First-principles data

We ran rMS-RPBEl on neutral As on the Be site in NaLiBe$_2$As$_2$ in P$\bar{3}$m1 (54-atom simulation cell, with respect to the elemental phases) (remark: doubtful: it includes the strain energy of another functional's geometry) and found that its E$_f$ is 2.52 eV.
We ran PBEsol on IrGa$_2$ in P$\bar{6}$2m and found that its DOS within ~0.4 eV of E$_F$ is 0.311 states/eV per atom.
When TiMoS$_2$Se$_2$ in Pm is calculated with r2SCAN+rVV10, the ΔE$_f$ is -1.08 eV per atom.
We ran r2SCAN+rVV10 on a neutral B-site vacancy (site 3 of 8) in Co$_7$NiB$_8$ in Pm (32-atom supercell) (remark: doubtful: the average over energy may be far from the value at the Fermi level itself, and can even change the other way) and found that its DOS within ~0.4 eV of E$_F$ is 0.530 states/eV per atom.
When Cs$_2$NiPdC$_4$N$_4$Br$_2$ in I4/mmm is calculated with optPBE-vdW, the harmonic mean of the directional hole effective masses is 0.962 m_e, the highest spin magnetic moment among all atomic sites is 1.463 μB and the formation energy referenced to the I4/mmm phases of CsNiC$_2$N$_2$Br and CsPdC$_2$N$_2$Br is -22.11 meV per atom.
When Sc$_5$AgSe$_6$S$_2$ in R3m is calculated with N12, the electron effective mass m* is 0.63 m_e.
When BaSiO$_3$ in P2$_1$2$_1$2$_1$ is calculated with r2SCAN0+SOC, the calculated width of the largest electronic gap close to E$_F$ is 7.405 eV and the calculated energy gap between occupied and unoccupied states is 7.405 eV.
We ran r2SCAN+SOC on a Te substitutional on B in VB$_2$ in P$\bar{3}$m1 (substitution level 1/36) and found that its ΔE$_{sub}$ is 12.06 eV.
We ran optPBE-vdW on the W$_5$As$_4$ (110) surface in I4/m (d$_{slab}$ = 20.3 Å) (remark: doubtful: it includes the strain energy of another functional's geometry) and found that its surface energy γ is 1.07 J m-2.
We ran r2SCAN+rVV10 on a Zn substitutional on In (site 8 of 8) in Mg$_2$In$_4$Ga in P1 (substitution level 1/16) (remark: doubtful: it includes the strain energy of another functional's geometry) and found that its ΔE$_{sub}$ is 0.28 eV.
When Sc$_5$Ir$_4$In in P4/mmm is calculated with PET-OMat-S (machine-learned potential) (remark: without LO-TO splitting), the highest Γ-point phonon frequency is 340 cm-1.
We ran LDA on the RhNiZn$_2$ (110) surface in Fm$\bar{3}$m (d$_{slab}$ = 4.1 Å) and found that its workfunction is 4.96 eV.
We ran PBEsol on ScPdNi4 in F-43m and found that its ΔE$_f$ is -0.39 eV per atom.
When a Zn substitutional on C in CuBC$_4$N$_4$ in P$\bar{4}$3m (substitution level 1/16) is calculated with r2SCAN+rVV10 (remark: doubtful), the calculated width of the largest electronic gap close to E$_F$ is 1.594 eV.
We ran PBEsol on TiPtNiZn in I$\bar{4}$m2 and found that its min. optical phonon freq. at Γ (imag. as negative) is 142.3 cm-1.
We ran HSE06 on Zn3Ga2Sn3N8 in P-4 and found that its ΔE$_f$ is -0.07 eV per atom.
We ran r2SCAN on a neutral Mo-site vacancy in WMoCuAl$_5$ in P4/mmm (32-atom supercell) and found that its DOS within ~0.4 eV of E$_F$ is 0.214 states/eV per atom.
When the Ti$_2$Pt$_3$Zn$_2$ (0001) surface in R$\bar{3}$m (d$_{slab}$ = 6.6 Å) is calculated with HSE06, the workfunction is 4.40 eV.
When Fe$_7$Ga$_3$ in C2/m is calculated with r2SCAN, the ΔE$_f$ is -0.11 eV per atom.
When an In substitutional on Co in Mn$_2$CoAl in F$\bar{4}$3m (substitution level 1/8) is calculated with mBEEF, the net μ$_{spin}$ per cell is 67.97 μB and the highest spin magnetic moment among all atomic sites is 3.784 μB.
When the ordered Hf$_{1.5}$Zr$_{0.5}$Rh (110) surface in P4/mmm (d$_{slab}$ = 6.9 Å) is calculated with PBEsol, the surface energy γ is 1.84 J m-2.
We ran PBEsol on a Mn substitutional on Ta (site 3 of 3) in ordered TaW$_{0.8}$Mo$_{0.2}$ in P4/mmm (substitution level 1/20) and found that its DOS within ~0.4 eV of E$_F$ is 0.678 states/eV per atom.
When LaPtGe3 in I4mm is calculated with HISS, the calculated VBM–CBM gap is 0.00 eV.
We ran r2SCAN+SOC on the Sr$_2$MgPt$_2$Sn$_3$ (010) surface in Cm (d$_{slab}$ = 11.1 Å) and found that its workfunction is 3.75 eV.